Crystal & Case & Functional & Remark & Activation barrier (from the adsorbed state) [eV] & Transition-state energy (relative to the separated reactants) [eV] & Reverse barrier (from the adsorbed products) [eV] & Overall barrier (largest rise from any state to a later one, desorption included) [eV] \\
\hline
amorphous SiO$_2$ (4.1 F nm⁻²) & ligand transfer F* + SiCl(CH3)3 → Cl* + SiF(CH3)3, which hands Cl to a top Si atom (originally bonded to 3 O and 1 F), 1.45 nm² cell & r2SCAN+rVV10 & this method missed its lab check on barriers; one patch of a glass that a learned potential made; the surface is metastable, as it has a lower form & 1.76 & 1.35 & 1.39 & 1.76 \\